DFT results

vacant O site near the amorphous SiO₂/monolayer MoS₂ interface, 5.1 Å from interface 1 in a-SiO₂, coordinated by 2 Si / TASK (remark: one site in one model; a metastable level in HSE06; not converged with the cell's size; the same calculation in HSE06 missed its lab check) / trap level E_t(+2/+1) measured from E_V of the MoS₂ monolayer: 0.65 eV
w-AlN, hafnium atom occupying an aluminum lattice site next to a zirconium atom occupying an aluminum lattice site, charge 0, spin 1, about Cs symmetry, nucleus: Zr with 5 N at 2.09 to 2.79 Å, part of the defect and with the most spin / PBEsol on HSE06 geometries (remark: not checked against measurements; the ground state is unsure) / ⁹¹Zr nuclear quadrupole coupling constant (NQCC): -24.9 MHz
single Cu adatom on 3%-biaxially-tensile-strained monolayer WS₂ / DFT-PBEsol (remark: the same calculation in r2SCAN+rVV10 missed its lab check on metal adatoms) / atomic adsorption energy with respect to the isolated atom (negative means binding): -1.577 eV
adsorbed PH on Al-terminated Ni₂Al₃(10-11) / optB88-vdW//rev-vdW-DF2 (remark: the same calculation in rev-vdW-DF2 missed its lab check) / E_f (vs. PH₃(g), H₂(g)): -1.40 eV
indium zinc oxide (amorphous, 1 In per 1 Zn), In atom (bonded to 5 O; 2.83 Å from the defect) at an O vacancy (charge +2; the missing O was bonded to 2 In and 2 Zn; nearest metals Zn at 2.4 Å, In at 2.5 Å, Zn at 2.7 Å, In at 2.8 Å and Zn at 2.9 Å) / DFT-r2SCAN (remark: such values missed their lab check, which had only other elements; a learned potential made the glass) / C_Q (e²qQ/h) of ¹¹⁵In: -98 MHz / EFG tensor asymmetry: 0.82
Cs single atom on a free-standing 1H-WS₂ monolayer with a single O-for-S substitution in the top S layer / RPBE on r2SCAN+rVV10 geometries (remark: the same calculation in r2SCAN+rVV10 missed its lab check) / binding strength at the deepest site, measured from the isolated atom (positive if bound): 1.25 eV / transition-state energy for penetration relative to the free atom: 13.62 eV / lowest-energy-site energy with respect to an adatom on the pristine monolayer: -0.36 eV / energy difference between the penetration transition state and an adatom on the pristine sheet, positive if the transition state is higher: 14.51 eV
Pt (Fm-3m, #225), stretched along [100], otherwise unconstrained / RPBE (remark: not checked against measurements; sensitive to the electronic smearing; in r2SCAN an instability sets in before the peak) / ε_eng at peak tensile stress: 30 %
amorphous In-Ga oxide (In:Ga = 1:5), metal with the most spin at an O vacancy holding one H (charge 0; with one electron trapped on metals) / LAK on r2SCAN geometries (remark: not checked against measurements; a learned potential made the glass; the isotropic part lacks core polarization; such forms are almost never the stable ones; some sites may ionize in a larger cell) / mean ⁶⁹Ga Fermi-contact hyperfine coupling across 17 sites where that is Ga: 2715 MHz / isotropic ⁶⁹Ga hyperfine coupling, lowest of 17 sites where that is Ga: 1113 MHz / maximum isotropic ⁶⁹Ga HFC over 17 sites where that is Ga: 4098 MHz / 1σ scatter of the gallium-69 isotropic hyperfine interaction over 17 sites where that metal is Ga: 924 MHz / isotropic ⁶⁹Ga hyperfine coupling (mean over the 13 sites where it's bonded to 3 O): 2857 MHz / isotropic ⁶⁹Ga hyperfine coupling (mean over the 4 sites where it's bonded to 4 O): 2255 MHz